First-principles data

With r²SCAN, we obtain for TaNbP (Pnma, #62) a real part of the relative permittivity at 633 nm of -0.41 and an ε_2 at 633 nm of 23.
Calculations on Ni3As2Se2 (C2/m) with r²SCAN yield a real part of the relative permittivity at 633 nm of -7.3 and an ε_2 at 633 nm of 20.
Calculations on Zr2PdPt9 (P4/mmm, #123) with r²SCAN yield a real part of the relative permittivity at 633 nm of -4.2 and an ε_2 at 633 nm of 40.
Calculations on BaNi4Bi12 (Im-3, #204) with r2SCAN+rVV10 yield a real part of the relative permittivity at 633 nm of -9.9 and an ε_2 at 633 nm of 24.
Calculations on La4NiPt3 (Pmm2, #25) with r²SCAN yield a real part of the relative permittivity at 633 nm of 1.3 and an ε_2 at 633 nm of 15.
With r²SCAN, we obtain for dinickel germanide (Ni2Ge) (P4/nmm, #129) a real part of the relative permittivity at 633 nm of -3.3 and an ε_2 at 633 nm of 22.
Calculations on YPd2Al9 (I41/amd) with r²SCAN yield a real part of the relative permittivity at 633 nm of -14 and an ε_2 at 633 nm of 28.
With r²SCAN, we obtain for Mn3AlC (Pm-3m) a real part of the relative permittivity at 633 nm of 1.2 and an ε_2 at 633 nm of 19.